Calculated properties

compound  case  method  remark  result
cyclo[C(CH2CH3)CH2CH2CH2CHCH] adsorbed on Mo(111)  -  rev-vdW-DF2  -  adsorbate net charge from Bader charge analysis -0.84 e; work function shift on adsorption at 1 adsorbate per 1.2 nm² -0.76 eV; maximum harmonic vibrational wavenumber of the adsorbate 3005 1/cm
gas-phase ion-pair formation e⁻ + InCpMe → InCp⁺ + CH3⁻ + e⁻  -  ωB97M-V//ωB97X-D3(BJ)  not checked against measurements  Eth (thermochemical, 0 K) 7.96 eV
(110) surface of germanium with every outermost atom terminated by a single hydrogen atom  etch step (*Ge)(*GeH)2GeH + H2O(g) + NH3(g) → (*Ge)(*GeH)2Ge(OH) + H2(g) + NH3(g) (H2O replacing H, with NH3 as the proton's relay), 1.36 nm² surface cell  r2SCAN+rVV10  -  product Ge-O bond length (new bond) 1.81 Å
amorphous ternary oxide containing indium and gallium in a mole ratio of 1 to 2  In atom (bonded to 5 O; to 6 O without the defect; 2.59 Å from the defect) at interstitial H (charge -1; as a hydroxyl; nearest metals In at 2.6 Å, In at 2.8 Å, Ga at 2.9 Å, Ga at 3.0 Å and Ga at 3.4 Å)  HSE06 on r2SCAN geometries  such values missed their lab check, which had only other elements; a learned potential made the glass; metals trap two of the electrons, and in HSE06 such forms are almost never as stable as charge +1  quadrupole coupling constant C_Q of ¹¹⁵In 190 MHz